COTa2 in P4/mmm, #123
functional: r²SCAN
remark: doubtful: the cell and its end members may not have kept one structure
ΔE_mix vs. Fm-3m TaC and Fm-3m TaO: -56.51 meV per atom